Calculated properties

ScInGaN3 in Cc, neutral In vacancy, 36-atom cell
functional: hybrid DFT (HSE06)
theoretical energy gap between occupied and unoccupied states: 1.439 eV
net spin magnetic moment per cell: 3 Bohr magnetons
largest local spin magnetic moment μ_spin: 0.681 Bohr magnetons

zircon-type ZrSiO4, Ru_Si center, 1 in 8
functional: hybrid DFT (HSE06)
theoretical energy gap between occupied and unoccupied states: 1.915 eV
net spin magnetic moment per cell: 2 Bohr magnetons
largest local spin magnetic moment μ_spin: 1.089 Bohr magnetons

AlB4P3As2 in R3m, Sb substituting for P (site 1 of 3), 1 in 12
functional: DFT-PBEsol
theoretical energy gap between occupied and unoccupied states: 0.167 eV

Cu2CdSnSe3Te in Cm
functional: CAM-B3LYP
theoretical energy gap between occupied and unoccupied states: 3.016 eV

monoclinic SbP5 in Cm, #8, Te_P center (site 2 of 5), 1 in 30
functional: r2SCAN+D3(BJ)-ATM+SOC
theoretical energy gap between occupied and unoccupied states: 0.000 eV

monoclinic TaTe2Br2 in C2/m, #12, Sb_Te center (4-fold site), 1 in 16
functional: HSE06+D3(BJ)
remark: doubtful: the step to a band edge, which was taken from another method's bands, may not hold here
theoretical energy gap between occupied and unoccupied states: 0.000 eV

tetradymite-type Sb2SeTe2 in R-3m, Fe substituting for Sb, 1 in 14
functional: rVV10
theoretical energy gap between occupied and unoccupied states: 0.021 eV

rhombohedral bismuth indium manganese oxide BiInMn2O6 in R3, #146
functional: DFT-PBEsol
theoretical energy gap between occupied and unoccupied states: 0.000 eV

monoclinic Ga4PAs3 in Pm, #6, neutral Va_P center (site 1 of 2), 32-atom cell
functional: hybrid DFT (HSE06)
theoretical energy gap between occupied and unoccupied states: 0.000 eV

rhombohedral Na3AsSe3 in R3c, #161, Si_As center, 1 in 4
functional: DFT-PBEsol
theoretical energy gap between occupied and unoccupied states: 0.504 eV

In6N3PAs2 in Cm
functional: hybrid DFT (HSE06)
remark: doubtful: the k-points may have missed a band edge, or a crossing of bands
theoretical energy gap between occupied and unoccupied states: 0.043 eV

M'-type YTaO4, Cd_Y center, 1 in 4
functional: DD-r2SCANH
theoretical energy gap between occupied and unoccupied states: 0.000 eV
net spin magnetic moment per cell: 1 Bohr magnetons
largest local spin magnetic moment μ_spin: 0.332 Bohr magnetons

trigonal hafnium zirconium tin sulfide HfZr2SnS8 in P3m1, #156, Br_S center (site 1 of 8), 1 in 24
functional: PBE0
theoretical energy gap between occupied and unoccupied states: 0.000 eV

tungstenite (WS2) in P63/mmc, #194, Pb_W center, 1 in 8
functional: HSE06+D3(BJ)
remark: doubtful: the moment doesn't fit the electron count, so bands are partly filled on this k-mesh
theoretical energy gap between occupied and unoccupied states: 0.000 eV
net spin magnetic moment per cell: 1 Bohr magnetons
largest local spin magnetic moment μ_spin: 0.221 Bohr magnetons

cubic Sr-Au-Sn compound SrAu4Sn in F-43m, #216, neutral Sn_Au center, 24-atom cell
functional: r2SCAN+D3(BJ)-ATM
theoretical energy gap between occupied and unoccupied states: 0.000 eV

rhombohedral Cd4S3Te in R3m, #160
functional: DFT (LDA)
theoretical energy gap between occupied and unoccupied states: 0.000 eV

monoclinic SnSiGe2 in Pm, #6, neutral Sn_Ge center (next to 3 Ge and 1 Sn), 32-atom cell
functional: hybrid DFT (HSE06)
theoretical energy gap between occupied and unoccupied states: 0.139 eV

In2Ga2AsSb3 in Pm, neutral As interstitial, 32-atom cell
functional: DFT-PBEsol
theoretical energy gap between occupied and unoccupied states: 0.000 eV

rhombohedral CdHg3S2Te2 in R3m, #160
functional: SG4
theoretical energy gap between occupied and unoccupied states: 0.000 eV

trigonal In2Ga4As3Sb3 in P31m, #157, Sn_As center, 1 in 9
functional: DFT (LDA)
theoretical energy gap between occupied and unoccupied states: 0.000 eV

orthorhombic SnGe7Se7Te in Pmm2, #25, neutral Sn_Ge center (site 4 of 5), 32-atom cell
functional: hybrid DFT (HSE06)
remark: doubtful: the step to a band edge, which was taken from another method's bands, may not hold here
theoretical energy gap between occupied and unoccupied states: 0.044 eV

monoclinic Cs2OsO2F4 in C2/m, #12, neutral F_i center, 36-atom cell
functional: SOGGA11-X
theoretical energy gap between occupied and unoccupied states: 2.185 eV
net spin magnetic moment per cell: 1 Bohr magnetons
largest local spin magnetic moment μ_spin: 0.910 Bohr magnetons

trigonal cadmium mercury telluride CdHgTe2 in P3m1, #156, Al_Cd center (site 3 of 3), 1 in 9
functional: DFT (r2SCAN)
theoretical energy gap between occupied and unoccupied states: 0.000 eV

CdZnSiGeAs4 in I-4, Bi substituting for Ge, 1 in 5
functional: optB86b-vdW
theoretical energy gap between occupied and unoccupied states: 0.000 eV